{"compound": "AlI* on γ-TiAl(110) with Al termination", "method": "optB88-vdW//rev-vdW-DF2", "remark": "the same calculation in rev-vdW-DF2 missed its lab check", "adsorption energy (negative values indicate binding) [eV]": -2.39, "ΔEf (vs. Al(s), HI(g), H2(g)) [eV]": -2.07}
{"compound": "gas-phase reaction P(nPr)3 → PH(nPr)2 + propene", "method": "PBE0-D3(BJ)", "remark": "not checked against measurements", "reaction enthalpy at 298 K [kJ/mol]": 113.4, "molar reaction entropy Δ_rS_m at 298 K and 1 bar [J/(mol K)]": 187}
{"compound": "a-In-Ga-O (cation ratio In:Ga = 2:1)", "system": "O atom (bonded to 2 In and 1 Ga; 2.92 Å from the defect) at an O vacancy (charge 0; the missing O was bonded to 2 In and 1 Ga; nearest metals In at 1.7 Å, In at 1.7 Å, Ga at 2.6 Å, Ga at 3.1 Å and Ga at 3.3 Å)", "method": "r2SCAN meta-GGA", "remark": "not checked against measurements; a learned potential made the glass; it may ionize in a larger cell; with the core hole its sign may differ", "initial-state oxygen 1s core-electron binding energy minus its mean value in the film without defects [eV]": -0.39, "change in the atom's initial-state O 1s binding energy on introducing the defect [eV]": -0.03}
{"compound": "abstraction reaction SiH2I2 + CH3 → SiHI2 + CH4 in the gas phase", "method": "ωB97X-D3(BJ)", "activation entropy at 298 K and 1 bar relative to the separated reactants on the doublet surface [J/(mol K)]": -112.6, "ΔZPVE from the separated reactants to the doublet TS [kJ/mol]": 1.0}
{"compound": "zinc-blende GaAs", "space_group": "F-43m", "system": "Si on Ga's site, charge +1, no free-carrier scattering, 1e20 defects/cm³", "method": "r2SCAN + T-matrix and Boltzmann transport", "remark": "this method missed its lab check on dopants that give free carriers; the defect's scattering is probably a little low", "lattice thermal conductivity at 300 K with defect scattering from force-constant changes only [W/m-K]": 38.3}
{"compound": "a-Al2O3 (7.2 OH/nm²)", "system": "MoO2Cl2 adsorbed on a full inhibitor layer of benzenethiol (bound by PhSH + OH* → C6H5S* + H2O; 2.7 per nm²), less one molecule per cell,, surface cell area 1.11 nm², p = 10 Pa", "method": "transition-state theory on r2SCAN+rVV10", "remark": "not checked against measurements; one patch of a glass that a learned potential made; the slab has a lower form; with estimated vibrations", "log10 θeq of the intact molecule at 400 °C, neglecting reactions": -4.2}
{"compound": "clean RuAl(110) surface", "system": "I atom (bonded to Hf, and to 2 Ru of the surface; one of 2 alike) of intact adsorbed HfI4, areal coverage of 1.00 per square nanometer", "method": "PBEsol ΔSCF on r2SCAN+rVV10 geometries", "remark": "its lab check passed, but had no case like this; partly dissociated, with a bond stretched by over 18%", "I 3d5/2 binding energy (referenced to the Fermi level, calibrated to one measured line) [eV]": 619.93}
{"compound": "SnCl4 adsorbed on a bare TiSi2 (C54) (001) slab", "system": "coverage 0.64 per nm², reacted: split into SnCl2 (on Si and Ti) and 2 × Cl (on Ti), 2 Sn-Cl bonds opened", "method": "r2SCAN+rVV10", "remark": "not checked against measurements; the thin slab distorts; the surface is metastable, as it has a lower form; other products may be lower", "reactive adsorption energy relative to the gas-phase molecule (negative = exothermic) [eV]": -6.63}
{"compound": "(Be, Si)-codoped w-GaN with Be on 25% and Si on 25% of cation sites", "system": "cell and ions relaxed to zero stress, one Ga24Be12Si12N48 SQS cell, single ferroelectric domain", "method": "HSE06 hybrid DFT", "remark": "not checked against measurements", "piezoelectric tensor component e33 [C m⁻²]": 0.53, "piezoelectric tensor component e31 [C m⁻²]": -0.20, "piezoelectric tensor component e15 [C m⁻²]": -0.14, "piezoelectric stress constant e31,f of a clamped thin film [C m⁻²]": -0.32}
{"compound": "MgO", "space_group": "Fm-3m", "system": "S on O's site, net spin 0 μB at charge +2 and 1 μB at charge +1", "method": "DD-r2SCAN", "remark": "a lower electronic state was found; such values missed their lab check", "vertical emission energy for recombination of a conduction band electron with the defect in charge state +2 [eV]": 3.41, "vertical optical transition energy for hole ionization at q = +2 [eV]": 5.22}
{"compound": "substitutional Cu on the Ta site in amorphous Ru50Ta50", "system": "averaged over the different sites", "method": "PBEsol on r2SCAN geometries", "remark": "the same calculation in r2SCAN missed its lab check; a learned potential made the glass; only 2 sites gave a value; sites were chosen for an easy hop of the host's atom", "vacancy-hop activation energy relative to Ta self-diffusion (migration barrier difference minus binding energy) [eV]": -0.27}
{"compound": "Al/Nb co-substituted Pca2₁ ZrO2 (Al on 12.5% of cation sites, Nb on 12.5% of cation sites)", "system": "at zero stress, single quasirandom Zr24Al4Nb4O64 supercell without domain walls, tensor axes: 1 long axis, 3 along P (P = 0 in fluorite)", "method": "r2SCAN meta-GGA", "remark": "not checked against measurements", "elastic tensor component C44 [GPa]": 67, "elastic tensor component C55 [GPa]": 33, "elastic tensor component C66 [GPa]": 73}
{"compound": "LaNi2AsN", "space_group": "Cmcm", "system": "r2SCAN structure, axes a < c < b", "method": "r2SCAN meta-GGA", "resistivity–mean free path product for transport along a, constant-λ approximation [×10⁻¹⁶ Ω m²]": 13.0, "(ρ₀λ)_b, constant mean free path [×10⁻¹⁶ Ω m²]": 18.5, "c-axis ρ₀λ figure of merit in the constant-mean-free-path approximation [×10⁻¹⁶ Ω m²]": 13.8, "ρ0λ from the directionally averaged conductivity in the constant-mean-free-path approximation [×10⁻¹⁶ Ω m²]": 14.8}
{"compound": "amorphous Si36N22C28H54 (SiCN:H, [H] = 39 at.%)", "system": "reaction Si-N + HF → Si-F + H-N of one molecule with one Si-N bond, one reaction site chosen for a low transition state: 1.76 Å bond, attacked Si with 1 H, 1 N and 2 C nearest neighbors, leaving N 3-fold coordinated by Si at 106° and 117° to the bond", "method": "PBE0-D3(BJ) on r2SCAN+rVV10 geometries", "remark": "the same calculation in r2SCAN+rVV10 missed its lab check on reaction energies; the glass is a bond-switching model", "energy of reaction from the separated gas molecule and glass, negative when energetically favored [eV]": -1.14}
{"compound": "a-In-Ga-O (cation ratio In:Ga = 3:1)", "system": "O atom (of a hydroxyl; neighbours In at 2.23 Å (which has 6 O), In at 2.25 Å (6 O), In at 2.36 Å (6 O); H at 0.989 Å; 0.99 Å from the defect) at interstitial H (charge +1; as a hydroxyl; nearest metals In at 2.6 Å, In at 2.7 Å, In at 2.8 Å, In at 2.9 Å and In at 3.0 Å), broadened by 1 eV, energy scale aligned to the experimental peak of ZnO", "method": "r2SCAN with half a core hole", "remark": "not checked against measurements; a learned potential made the glass; includes a lasting rearrangement of the glass", "cross section at the 1st of 2 maxima in the O K-edge NEXAFS spectrum [Mb]": 0.69, "peak absorption cross section at the oxygen K edge (2nd peak out of 2) [Mb]": 1.40}
{"compound": "(32-54) twin grain boundary in WC-structure TaN", "method": "r2SCAN meta-GGA", "remark": "not checked against measurements", "work of separation from the relaxed surface energies of the pristine crystal [J/m²]": 3.74, "bulk W_sep on the GB planes [J/m²]": 6.96}
{"compound": "amorphous InGaZnO4 of low density (4.75 g/cm³)", "system": "O atom (bonded to 2 In and 2 Ga; 3.58 Å from the defect) at an O vacancy (charge 0; the missing O was bonded to 3 In; nearest metals In at 1.9 Å, In at 2.1 Å, In at 2.4 Å, Ga at 3.3 Å and Ga at 3.6 Å)", "method": "LAK on r2SCAN geometries", "remark": "such values missed their lab check; a learned potential made the glass", "C_Q(¹⁷O) [MHz]": 2.95}
{"compound": "amorphous Si3N4 surface with 4.3 F atoms and 4.3 NH groups per nm²", "system": "reaction N-H* + HfCp(NMe2)3 → N-Hf(C5H5)(NMe2)2* + HNMe2 (HfCp(NMe2)3 = (cyclopentadienyl)tris(dimethylamido)hafnium), surface cell area 1.16 nm², p = 10 Pa", "method": "transition-state theory on HSE06-D3(BJ)//r2SCAN+rVV10", "remark": "r2SCAN+rVV10 missed its lab check on sticking probabilities; crowded by its periodic images; its edge-sharing tetrahedra may be unusually reactive; one patch of a glass that a learned potential made; other bonds change too; the adsorbed molecule has a nearly broken bond; the slab has a lower form", "log10 of the net rate per site in s⁻¹ at 150 °C, ignoring competing reactions": 0.1, "log10 of the net rate per site in s⁻¹ at 250 °C, ignoring competing reactions": -1.1, "log10 of the net rate per site in s⁻¹ at 350 °C, ignoring competing reactions": -1.8, "log10 of the net rate per site in s⁻¹ at 450 °C, ignoring competing reactions": -2.4}
{"compound": "an NbOI2-type monolayer of NbOCl2", "system": "at +2% strain along the halogen-bridged axis with the other axis held, in a form with no polar shift, on the polar form's lattice", "method": "r2SCAN+rVV10", "remark": "not checked against measurements", "energy difference ΔE (this structure minus the polar one) [meV per 8-atom cell]": 34.60}
{"compound": "Si-Si bond scission (Si cluster model: SiH(SiH3)2-SiH3, etchant: HF + H3O⁺, solvent: water)", "system": "1 M pre-complexed etchant, +3 explicit H2O, associative route", "method": "r2SCAN-D4/SMD//B3LYP-D4", "remark": "this method missed its lab check; the change with temperature is unreliable", "log10 of the Eyring rate constant per bond (s⁻¹) at 80 °C and 1 M preassociated etchant": -11.1}
{"compound": "a free-standing (011) film of 4 cation layers cut from polar orthorhombic (Pca21) Hf0.5Zr0.5O2", "system": "polar axis c, Hf and Zr in alternate planes, with 1 × (OH⁻ added on the positive face and H⁺ added on the negative face) per 37 Å² cell", "method": "one-shot HSE06 on r2SCAN+rVV10 orbitals and geometries", "remark": "not checked against measurements; sensitive to the arrangement of H; the k-mesh can miss a band edge", "electron affinity from the bulk CBM at the positive polar surface [eV]": 2.24, "electron affinity (EA) based on the bulk conduction band edge, on the face with negative polarisation charge [eV]": 1.11}
{"compound": "alpha-cristobalite SiO2 (101) surface carrying 4.9 × 10¹⁴ single silanols/cm²", "system": "band of the bend of OH bonded to Si (mixed with the Si-O stretch of OH bonded to Si; one mode per cell) at the reacting site before the step O-HfCl3* + H2S → O-HfCl2(SH)* + HCl (earlier: HfCl4 binds at O-H and loses Cl as HCl), A_cell = 1.6 nm²", "method": "rev-vdW-DF2", "remark": "not checked against measurements", "out-of-plane IR intensity per cell [km/mol]": 53}
{"compound": "additional Sb atom in carbon-doped oxide (SiCOH) with one methyl per Si atom", "system": "net charge 0, mean of the cells", "method": "HSE06 on r2SCAN geometries", "remark": "not checked against measurements; the glass is a bond-switching model; an electronic state is unsure", "ΔE‡ for 10 Å migration from the lowest-energy site [eV]": 2.13}
{"compound": "tetragonal (P42/nmc) ZrO2 with Bi on 18.8% of the cation sites and compensating vacancies on 4.69% of the O sites", "system": "stress-free, one quasi-random Zr26Bi6O61 cell", "method": "r2SCAN+rVV10", "CN_eff(Bi)": 5.8, "average length of bonds to Bi [Å]": 2.299, "CN_eff(Zr)": 6.6, "average length of bonds to Zr [Å]": 2.154, "CN_eff(O)": 3.3, "average length of bonds to O [Å]": 2.170}
{"compound": "dissociative (e,2e) reaction of gas-phase LaCl2 leading to neutral LaCl and the Cl⁺ ion", "method": "PBE0-D3(BJ)//ωB97X-D3(BJ)", "remark": "not checked against measurements; a ground state's spin is unsure", "thermochemical threshold at 0 K [eV]": 18.17}
{"compound": "GaN, layered hexagonal, buckling suppressed by constraint, Yb dopant on 33.3% of cation sites", "system": "relaxed lattice parameters and positions (zero stress), one Ga32Yb16N48 SQS, no configurational averaging", "method": "r2SCAN meta-GGA", "remark": "not checked against measurements", "a-axis lattice constant [Å]": 3.519, "c-axis lattice constant [Å]": 4.746}
{"compound": "gaseous SnEt4", "system": "name: tetraethyltin", "method": "ωB97X-D3(BJ)", "Sn Hirshfeld charge [e]": 0.48, "net Hirshfeld charge on each C2H5 ligand [e]": -0.12}
{"compound": "the gas-phase dissociation 4-ClC6H4NH2 → C6H4Cl (SMILES Clc1cc[c]cc1) + NH2", "system": "parent molecule: 4-chloroaniline", "method": "CCSD(T)//ωB97X-D3(BJ)", "remark": "not checked against measurements", "D_0 [eV]": 4.42}
{"compound": "O vacancy with 2 added H atoms near the amorphous SiO2/amorphous InGaZnO4 interface", "system": "distance from interface 1 into the amorphous SiO2: 0.3 Å", "method": "HSE06 hybrid DFT", "remark": "one site in one model; a nearby site is lower; a lower state of another sort isn't counted; the passivant doesn't stay bonded at the defect; binding against interstitial H probably comes from the glass's unlike sites, not an attraction; its depth differs with its charge; not checked against measurements", "binding energy of 2 H atoms relative to separate interstitials 4.1 Å into amorphous SiO2 (positive if bound), Fermi level in the middle of the amorphous InGaZnO4 band gap [eV]": 0.32}
{"compound": "bare Cu(111)", "system": "reaction Co(CO)3(NO) → O* + C3CoNO3*, 0.88 nm² cell, gas at 10 Pa", "method": "transition-state theory on rev-vdW-DF2//r2SCAN+rVV10", "remark": "this method missed its lab check on sticking probabilities; with estimated vibrations", "activation energy of the reaction from the adsorbed state, from the local Arrhenius slope at 250 °C [eV]": 0.75, "base-10 logarithm of the unimolecular rate constant from the adsorbed state in s⁻¹ at 250 °C": 6.7, "log kb (base 10, backward reaction, s⁻¹) at 250 °C": -1.1, "log10 of forward reaction events per site per second at 250 °C, disregarding the reverse reaction": -3.0}
{"compound": "gaseous n-Si4H10⁻", "system": "doublet, anion of: tetrasilane", "method": "ωB97X-D3(BJ)", "zero-point vibrational energy (ZPVE) [eV]": 2.196}
{"compound": "NiSi2", "space_group": "Fm-3m", "system": "W_{Ni} defect", "method": "DFT (PBEsol)", "remark": "not checked against measurements; the real crystal may never be dilute in its defects; may not be converged with the cell's size", "formation energy relative to the most stable W site in the extreme Ni-rich limit, where a native defect has zero formation energy [eV]": 0.41, "formation energy relative to the most stable W site in the extreme Si-rich limit, where a native defect has zero formation energy [eV]": 0.00, "ΔEf relative to the most stable W site (midpoint chemical potentials) [eV]": 0.00}